Simulation summary

FrTlH (R-3m)
functional: r2SCAN+rVV10
6s orbital population per Tl atom (occupied states): 1.5
E_F-referenced center of mass of the occupied Tl 6s partial DOS: -6.37 eV
6p orbital population per Tl atom (occupied states): 2.0
E_F-referenced center of mass of the occupied Tl 6p partial DOS: -2.57 eV
1s orbital population per H atom (occupied states): 1.3
E_F-referenced center of mass of the occupied H 1s partial DOS: -3.56 eV

La2YCu2Ga2 (R-3m)
functional: r2SCAN
3d orbital population per Cu atom (occupied states): 9.7
E_F-referenced center of mass of the occupied Cu 3d partial DOS: -3.11 eV
4s orbital population per Ga atom (occupied states): 1.2
E_F-referenced center of mass of the occupied Ga 4s partial DOS: -6.38 eV
4p orbital population per Ga atom (occupied states): 2.5
E_F-referenced center of mass of the occupied Ga 4p partial DOS: -1.96 eV